[PBEsol on r2SCAN geometries] palladium silicide (space group P-62m, no. 189), vacancy-mediated Zn diffusion, substitutional on the Pd site, paired with V_Pd (remark: not checked against measurements; activation energies built on it missed their lab check): migration barrier (within the (001) plane) = 1.26 eV, upper bound on the migration barrier (in all three dimensions) = 1.45 eV, top of the highest hop in which the guest moves (above the lowest guest-vacancy pair) = 0.36 eV
[RPBE on r2SCAN geometries] vanadium nitride (space group P-6m2, no. 187), vacancy-mediated Li diffusion, on the V sublattice, in a pair with one V vacancy (remark: not checked against measurements; a structure wasn't relaxed in its final electronic state; activation energies built on it missed their lab check): migration barrier (within the (001) plane) = 2.06 eV, upper bound on the migration barrier (in all three dimensions) = 3.04 eV, top of the highest hop in which the guest moves (above the lowest guest-vacancy pair) = 0.46 eV
[PBEsol on r2SCAN geometries] molybdenum mononitride (space group Pnma, no. 62), vacancy-mediated Au diffusion, replacing molybdenum, paired with a molybdenum vacancy, with b < c < a (remark: not checked against measurements; the perfect host can distort, which makes this less sure; a structure wasn't relaxed in its final electronic state; activation energies built on it missed their lab check): migration barrier (along [010]) = 3.49 eV, upper bound on the migration barrier (within the (001) plane) = 3.61 eV, upper bound on the migration barrier (in all three dimensions) = 3.66 eV, top of the highest hop in which the guest moves (above the lowest guest-vacancy pair) = 3.49 eV
[HSE06] diffusion of the pair of substitutional Si and a vacancy on Hf sites along the (100) twin boundary in monoclinic HfO2, charge state -4 (remark: the same calculation in r2SCAN missed its lab check; no finite-size charge correction): migration barrier (along [010]) = 4.32 eV, migration barrier (along [001]) = 4.09 eV, migration barrier in the easiest direction minus the bulk's = -0.23 eV
[PBEsol] diffusion of the Ni self-interstitial along the coincidence interface of NiAl(110) with N-terminated wurtzite AlN(000-1), matched at 8:11 surface cells, rotated by 12.4°, AlN strained by 3.7% and -2.7% (remark: the same calculation in r2SCAN missed its lab check; an idealized interface; may depend on the cell's width): migration barrier (along [1-10]) = 1.45 eV
[r²SCAN] TiRu (space group Pm-3m, no. 221), vacancy-mediated Ni diffusion, substitutional on the Ru site, paired with V_Ru (remark: not checked against measurements; an upper bound; activation energies built on it missed their lab check): migration barrier (in all three dimensions) = 4.11 eV, top of the highest hop in which the guest moves (above the lowest guest-vacancy pair) = 3.54 eV
[RPBE] diffusion of the pair of substitutional S and a vacancy on Al sites along the (112)[1-10] symmetric tilt grain boundary in θ-CuAl2 (remark: not checked against measurements; the defect's lowest form includes an antisite, and might come apart; a path might leave an antisite behind; a lower path may exist): migration barrier (along [1-10]) = 1.24 eV, migration barrier (along [11-1]) = 1.24 eV, migration barrier in the easiest direction minus the bulk's = 0.44 eV, migration barrier in the easiest direction minus the bulk's, plus the segregation energy = -0.55 eV
[PBEsol on r2SCAN geometries] titanium silicon carbide (space group P63/mmc, no. 194), vacancy-mediated Bi diffusion, substitutional on the Si site, paired with V_Si (remark: not checked against measurements; activation energies built on it missed their lab check): migration barrier (within the (001) plane) = 0.84 eV, top of the highest hop in which the guest moves (above the lowest guest-vacancy pair) = 0.84 eV